Computed values

trigonal ordered In₀.₂₅Al₀.₇₅N [P3m1], lattice fixed to that of GaAl₃N₄
functional: HSE
theoretical E_g^dir: 2.785 eV

trigonal SnCoCuAu [P3m1]
functional: r²SCAN
V/N: 17.0 Å³ per atom

tetragonal ordered GaP₀.₅As₀.₂₅Sb₀.₂₅ [P4̄2m]
functional: SevenNet-0 (machine-learned potential)
V/N: 23.3 Å³ per atom

orthorhombic CdPdSi [Fmmm], P = 4.5 GPa
functional: GGA-PBEsol
distance from Pd to its farthest first-shell neighbor: 2.725 Å
ΔV/V: -3.283 %